Compound, Space group, Theory, D_calc [g cm⁻³], Energy above the lowest-energy combination of other phases [meV per atom], Energy of cohesion [eV/atom], D(E_F) [per eV per atom]
rhombohedral Ni4Co3Ge, No. 166, r2SCAN, 9.23, 114, 4.60, 0.95